Calculated properties

## cubic LiF (space group Fm-3m, no. 225), (210)-oriented surface, 16.1 Å slab, cut between atomic planes 0.89 Å apart, with Li and F outermost on both sides, reconstructed in a cell of 3.99 × 8.92 Å, for the outermost F atom
r2SCAN results
QTAIM atomic charge: -0.92 e
minimum F-Li distance: 1.919 Å

## cubic NbC (space group Fm-3m, no. 225), (111)-oriented surface, 15.5 Å slab, with a stepped cut in a cell of 6.34 × 6.34 Å at 60°, on one of the slab's two faces, for the Nb atom 1.12 Å below the outermost atom
r2SCAN results
remark: r2SCAN probably overstates the clean faces' magnetism; may depend on the slab's thickness
QTAIM atomic charge: 1.36 e
minimum Nb-C distance: 2.072 Å

## cubic SrO (space group Fm-3m, no. 225), (110)-oriented surface, 16.4 Å slab, with a stepped cut in a cell of 5.16 × 7.30 Å, for the O atom 1.71 Å below the outermost atom
r2SCAN results
QTAIM atomic charge: -1.52 e
minimum O-Sr distance: 2.407 Å

## cubic C (space group Fd-3m, no. 227), (111)-oriented surface, 18.5 Å slab, cut between atomic planes 1.54 Å apart, reconstructed in a cell of 2.52 × 4.36 Å, for the C atom 0.01 Å below the outermost atom
r2SCAN results
QTAIM atomic charge: 0.00 e
d_min(C-C): 1.438 Å
atomic magnetic moment: 0.16 μB